* ordered Zr0.5Ti1.5Ge(100) (space group I4mm, #107), 3.7 Å film: r2SCAN electron work function 3.66 eV
* Ca-Ga compound CaGa4 (space group I4/mmm, #139), (100) surface, 13.0 Å film: r2SCAN+D3(BJ)-ATM (remark: doubtful: it includes the strain energy of another functional's geometry) surface energy γ 0.86 J m-2
* BaNiZnAs2 (barium nickel zinc arsenide) (space group I-4m2, #119), (100) surface, 4.1 Å film: vdW-DF3-opt1 electron work function 4.36 eV
* Ti-Nb-Co-Ni compound TiNb5Co3Ni3 (space group Imm2, #44): r2SCAN N(E) within ~0.4 eV of EF 0.977 states/eV per atom
* Mg-Y-Ag-Cu compound MgYAgCu (space group F-43m, #216), neutral Ag vacancy (V_Ag), 32-atom cell, from the pure elements: HSE06 (remark: doubtful: it includes the strain energy of another functional's geometry) formation enthalpy 0.59 eV
* Au-Cu-In compound AuCu4In (space group F-43m, #216), Cd on the In site (Cd_In), 1 in 4: vdW-DF3-opt1 energy of substitution 0.07 eV
* Mo2LaSi2C (space group P4/mmm, #123), Al on the Si site (Al_Si), 1 in 8: HSEsol N(E) within ~0.4 eV of EF 0.339 states/eV per atom
* VPt3S2Se6 (space group Pm), sheet, 2 layers: HSE12s IP 5.66 eV